Simulation summary

Calculations on polar orthorhombic (Pca21) ZrO2 with Lu on 18.8% of the cation sites and compensating vacancies on 4.69% of the O sites (stress-free, one quasi-random Zr26Lu6O61 cell, single domain, axis 1 the long one and 3 along the polarization as counted from fluorite) with hybrid DFT (HSE06) (remark: not checked against measurements; the polar phase is strongly distorted; functionals disagree widely) yield a piezoelectric modulus d<sub>33</sub> of 1.9 pm/V and an effective d33,f of a film clamped by its substrate, along c of 1.03 pm/V.
With transition-state theory on r2SCAN+rVV10, we obtain for the reaction O-H* + GeCl4 → O-GeCl3* + HCl on a-SiO<sub>2</sub> in the dried state (surface concentration of free OH: 1.4/nm²) with Si sites that are strained and exposed (lateral cell area 1.45 nm², under 10 Pa of gas) (remark: this method missed its lab check on sticking probabilities; one patch of a glass that a learned potential made; the slab has a lower form) a log10 of net reaction events per site per second at 150 °C, disregarding competing reactions of -6.4, a log10 of net reaction events per site per second at 250 °C, disregarding competing reactions of -5.3, a log10 of net reaction events per site per second at 350 °C, disregarding competing reactions of -4.5 and a log10 of net reaction events per site per second at 450 °C, disregarding competing reactions of -3.9.
Calculations on Si on C's site next to a vacancy of C in 4H-SiC in P63mc (4H polytype, charge +2, on the C site with 4 Si at 1.89 Å) with DFT (r2SCAN) (remark: leaves out electrons in basins with no nucleus) yield a Bader charge on a single C atom at 2.8 Å from the defect centre of -2.73 e, a Bader charge on a single Si atom at 3.2 Å from the defect centre of 2.11 e, a C Bader charge averaged over 2 atoms located 3.4 Å from the center of the defect of -2.71 e, a Bader charge on a single Si atom at 3.5 Å from the defect centre of 2.44 e, a C Bader charge averaged over 2 atoms located 4.0 Å from the center of the defect of -2.71 e and a Bader charge on a single C atom at 4.5 Å from the defect centre of -2.69 e.
With r2SCAN+rVV10, we obtain for the reaction Sc-O + H2O → Sc-OH + H-O of one molecule with one Sc-O bond in a-Sc<sub>2</sub>O<sub>3</sub> (for a single typical 2.14 Å bond, target Sc 6-fold coordinated by O, leaving O 4-fold by Sc at 97°, 98° and 118° to the bond) (remark: not checked against measurements; a learned potential made the glass; other bonds change too; the search is unsure in glasses with a metal) a ΔE(free molecule + empty glass → pre-reaction complex) of 1.39 eV.